DFT results

Y-Ir compound Y5Ir3 [P6_3/mcm], (0001) face, terminated by half a plane of Y, with Y3Ir3 beneath
functional: r²SCAN
work function φ: 2.9 eV

La-Ni-Ga compound La6NiGa2 [P-62m], (10-10) face, terminated by half a plane of La2Ni, with La beneath
functional: r²SCAN
work function φ: 3.0 eV